Crystal & Symmetry & System & Theory & Remark & Result & expt. \\
\hline
Ge & - & Si_i center, 1 × 10²⁰ neutral defects per cubic centimeter & r²SCAN + T-matrix and Boltzmann transport & this method missed its lab check & lattice thermal conductivity at 300 K (free paths limited by boundaries to 20 nm) 6.04 W/(m K); lattice thermal conductivity at 300 K (free paths limited by boundaries to 100 nm) 10.4 W/(m K); lattice thermal conductivity at 300 K (free paths limited by boundaries to 1000 nm) 15.9 W/(m K) & - \\
tungsten-containing Σ = 13 (431)[-111] symmetrical tilt boundary in body-centred cubic Mo & - & substitutional (Mo replaced), solute loading 3.95 atoms per nm² & LAK + Landauer transport & the same calculation in r2SCAN missed its lab check on pure metals' clean boundaries; the solute hardly binds there; the solute's site lies off the boundary plane; may not be converged & specific resistance added to the clean boundary's 0.015 fΩ m²; specific resistance 0.878 fΩ m²; mean electron reflection probability 50.0 %; Landauer conductance per area 0.5694 ×10¹⁵ S/m² & - \\
clean (0001) facet of Ru & - & reaction [C2H3O2]* + Ti(NMe2)4 → NMe2* + [C2H3O2]Ti(NMe2)3* (Ti(NMe2)4 = tetrakis(dimethylamido)titanium) at a full inhibitor layer of acetic acid (bound by AcOH → C2H3O2* + ½ H2; 7.6 per nm²), less one molecule per cell,, in-plane cell area 1.57 nm² & optB88-vdW//r²SCAN+rVV10 & not checked against measurements & transition-state energy (relative to the separated reactants) 1.73 eV; activation barrier (from the adsorbed state) 2.48 eV & - \\
amorphous SiO2 film surface with an areal OH density of 4.1/nm² & - & reaction O-H* + HfCp2Me2 → O-Hf(C5H5)2Me* + CH4 (HfCp2Me2 = bis(cyclopentadienyl)dimethylhafnium), in-plane cell area 1.45 nm² & r²SCAN+rVV10 & one patch of a glass that a learned potential made; the slab has a lower form & length of the new Hf-O bond in the product 2.06 Å & - \\
hydrogenated amorphous SiCN with 39 atomic percent hydrogen (simulated as Si36N22C28H54) & - & one N2 molecule, min.-energy site, 1 cell, d(center–nearest atom) = 2.17 Å in pristine glass, min. contact d(N···H) = 2.57 Å & r²SCAN on r²SCAN+rVV10 geometries & not checked against measurements; the glass is a bond-switching model & solution energy (from the free gas, negative if bound) 0.08 eV & - \\
the Σ5 (001) twist grain boundary in bcc Nb & - & - & DFT-r2SCAN & this method missed its lab check & grain boundary energy 1.318 J/m²; excess volume per area 0.14 Å & - \\
Bi & R-3m & (0001) face, A7 structure, 16.6 Å slab, relaxed in the 1×1 cell, cut between atomic planes 2.53 Å apart & DFT-r2SCAN & - & work function 4.04 eV & Bi (rhombohedral, R-3m): work function 4.4 eV (photoelectric) \\
a-InGaZnO4 obtained at a quenching rate of 270 K ps⁻¹ & - & O atom (neighbours Ga at 1.84 Å (which has 4 O), Zn at 1.98 Å (4 O), Zn at 2.15 Å (4 O), In at 2.20 Å (5 O)), pristine, quenched model 2 & DFT-r2SCAN & not checked against measurements; a learned potential made the glass & initial-state O 1s binding-energy shift (relative to its element's mean in the defect-free film) 0.36 eV & - \\
CaF2-type CoSi2 & - & - & RPBE + Boltzmann transport & the same calculation in r2SCAN missed its lab check & phonon-limited resistivity at 295 K 10.5 μΩ cm; phonon-limited resistivity at 373 K 13.9 μΩ cm; phonon-limited resistivity at 673 K 26.5 μΩ cm & - \\
Ca2Hg & Pnma & r2SCAN structure, axes b < a < c & r²SCAN + Boltzmann transport with a constant mean free path & not checked against measurements & transverse orbital magnetoresistance Δρ/ρ (averaged over three axes, with field times mean free path at 100 T nm) 3.0 %; transverse orbital magnetoresistance Δρ/ρ (averaged over three axes, with field times mean free path at 1000 T nm) 50 %; longitudinal orbital magnetoresistance Δρ/ρ (averaged over three axes, with field times mean free path at 100 T nm) 1.9 %; longitudinal orbital magnetoresistance Δρ/ρ (averaged over three axes, with field times mean free path at 1000 T nm) 28 % & - \\
2H-WS2 (space group P63/mmc) with N replacing 2.08% of the S atoms (7.7×10²⁰ cm⁻³) & - & undoped r2SCAN+rVV10 cell shape and volume, layered bulk with periodically placed neutral dopants & r²SCAN+rVV10 & not checked against measurements & mean linear lattice strain if the cell were freed -0.228 %; lattice strain along c if the cell were freed -0.502 %; lattice strain perpendicular to c if the cell were freed -0.091 %; linear lattice strain per dopant density -2.98 Å³; calculated change in the band gap from the dopants' lattice strain alone -0.025 eV & - \\
gaseous AlHI2 & - & 10 Pa diluted in 100 Pa N2 & unimolecular rate theory on ωB97M-V//PBE0-D3(BJ) & this method missed its lab check on main-group rates & log10 of the total one-step unimolecular decomposition rate in s⁻¹ (100 °C) -22.6; log10 of the total one-step unimolecular decomposition rate in s⁻¹ (200 °C) -15.4; log10 of the total one-step unimolecular decomposition rate in s⁻¹ (300 °C) -10.8; log10 of the total one-step unimolecular decomposition rate in s⁻¹ (400 °C) -7.6; temperature at which the total one-step unimolecular decomposition rate reaches 0.01 s⁻¹ 710 °C & - \\
Cu2O(100) with 5.6 bridging OH per nm² (a model of copper's native oxide) & - & reaction O-H* + Hf(MeCp)2Me(OMe) → O-Hf(MeCp)2(OMe)* + CH4 (Hf(MeCp)2Me(OMe) = methoxo(methyl)bis(methylcyclopentadienyl)hafnium), 1.43 nm² cell & HSE06-D3(BJ)//r²SCAN+rVV10 & r2SCAN+rVV10 missed its lab check on barriers & activation barrier (from the adsorbed state) 0.96 eV; transition-state energy (relative to the separated reactants) -0.37 eV & - \\
otherwise H-terminated Si(001)-(2×1) & - & reaction SiH3* + H* → SiH2* + H2(g) (elimination from an adsorbed fragment; the group's H leaves with the other site's H) at the two atoms of one dimer (Ge-SiH3 and Ge-H), in-plane supercell area 2.36 nm² & HSE06-D3(BJ)//r²SCAN+rVV10 & not checked against measurements; a spin crossing wasn't calculated; a structure isn't fully relaxed; the path's product lies well above the lowest & reverse barrier (from the adsorbed products) 0.09 eV & - \\
transition state of the gas-phase ligand exchange Ru(Me-amd)2(CO)2 + Si2H6 → RuH(Me-amd)(CO)2 + CH3NC(CH3)N(CH3)SiH2SiH3 & - & singlet path, step 2 of 2; Me-amd: N,N'-dimethylacetamidinate & ωB97X-D3(BJ) & - & magnitude of the imaginary frequency 77 cm-1; Ru-Si distance (additional bond between the two reactants) 2.61 Å; Ru-Si Mayer bond order (additional bond between the two reactants) 0.35; total Hirshfeld charge on the first reactant's atoms 0.14 e & - \\
am-Al2O3 with a surface OH concentration of 7.2 per nm² & - & C atom (bonded to H and 2 C; C-C 1.38 to 1.43 Å; one of 4 alike) of intact adsorbed MgCp2, 0.90 nm⁻² coverage & PBEsol ΔSCF on r²SCAN+rVV10 geometries & not checked against measurements; one small patch, and a learned potential made the glass; the surface is metastable, as it has a lower form; partly dissociated, with a bond stretched by over 18%; a bond of the surface opens & core-level C 1s binding-energy shift (relative to C bonded to H, 2 C and Mg in gaseous MgCp2) -1.66 eV & - \\
vapor-phase conversion of NbCl5 to Nb(N(CH3)2)Cl4 by protonolysis with HN(CH3)2 (byproduct HCl) & - & - & ωB97X-D3(BJ) & - & activation entropy at 298 K and 1 bar (from separated reactants, singlet path) -166.1 J/(mol K); zero-point contribution to the activation enthalpy (from separated reactants, singlet path) -9.3 kJ/mol & - \\
Al2Pd2La & P4/nmm & cell and coordinates from the r²SCAN meta-GGA & r²SCAN + SOC + Boltzmann transport with a constant mean free path & not checked against measurements & transverse orbital magnetoresistance Δρ/ρ (averaged over three axes, with field times mean free path at 100 T nm) 2.9 %; transverse orbital magnetoresistance Δρ/ρ (averaged over three axes, with field times mean free path at 1000 T nm) 73 %; longitudinal orbital magnetoresistance Δρ/ρ (averaged over three axes, with field times mean free path at 100 T nm) 1.3 %; longitudinal orbital magnetoresistance Δρ/ρ (averaged over three axes, with field times mean free path at 1000 T nm) 21 % & - \\
amorphous indium gallium zinc oxide with an atomic ratio of In:Ga:Zn = 1:1:2 & - & O atom (neighbours Zn at 1.97 Å (which has 4 O), Zn at 2.01 Å (3 O), Zn at 2.03 Å (4 O), In at 2.17 Å (6 O); 3.1 Å from the defect) at an O vacancy (charge 0; the missing O was bonded to 1 Ga and 2 Zn; nearest metals Ga at 1.5 Å, Zn at 1.6 Å, Zn at 2.0 Å, Zn at 3.5 Å and Zn at 3.6 Å), convolved with a 1 eV broadening function, energies calibrated on the observed peak of ZnO & r²SCAN with a full core hole & such values missed their lab check; a learned potential made the glass & onset of the O K-edge absorption (where the cross-section reaches 0.25 Mb) 531.90 eV; centroid of the O K-edge absorption (over 528 to 548 eV) 538.48 eV; peak energy of the O K-edge absorption (1st of 4 peaks) 534.2 eV; peak energy of the O K-edge absorption (2nd of 4 peaks) 538.5 eV; peak energy of the O K-edge absorption (3rd of 4 peaks) 542.0 eV; peak energy of the O K-edge absorption (4th of 4 peaks) 546.6 eV & - \\
gas-phase dissociative ionization e⁻ + BMe2Br → BMeBr + CH3⁺ + 2 e⁻ & - & - & ωB97M-V//ωB97X-D3(BJ) & not checked against measurements & thermochemical threshold energy at 0 K 14.29 eV & - \\
C2H6* → C2H5* + H* on Cu(111) & - & - & RPBE//rev-vdW-DF2 & not checked against measurements & reaction energy (each species adsorbed separately) 1.30 eV & - \\
an As dangling bond (backed by one As, one Ga and one In) near the interface of Al2O3 on As-terminated In0.5Ga0.5As(001) & - & 1.3 Å into the In0.5Ga0.5As from interface 1, the upper As-terminated (001) face of In0.5Ga0.5As against Al2O3, total charge 0, reaction: As-H + H2O → As-OH + H2 & r²SCAN+rVV10 + transition-state theory with a kT/h prefactor & one path at one site in one model; an end point may not be fully relaxed; more than one step, with one saddle converged; the path dips below its end; not checked against measurements & log10 of the zero-point-corrected reverse rate per second (at 125 °C) -1.8; log10 of the zero-point-corrected reverse rate per second (at 400 °C) 4.4 & - \\
Si(100)-(2×1), with one Br on each dimer atom & - & one impact of a neutral 25 eV Ar atom, incident along the normal, on a line that passes 0.93 Å from Br 2.1 Å above the top and 0.70 Å from Si at the top, slab at 0 K, depths below the host's highest atom, negative above it & r²SCAN molecular dynamics & one trajectory, not a mean & kinetic energy of the projectile (at 38.5 fs) 10.83 eV; kinetic energy of the projectile (at 47.4 fs) 10.97 eV; kinetic energy of the projectile (at 69.7 fs) 2.28 eV; kinetic energy of the projectile (at 97.2 fs) 1.90 eV; kinetic energy of the projectile (at 117.9 fs) 2.00 eV; kinetic energy of the projectile (at 159.9 fs) 2.03 eV & - \\
BeO & P63mc & (0001) I3 (T2) stacking fault & PBEsol on r²SCAN geometries & not checked against measurements & fault energy 67.0 mJ/m² & - \\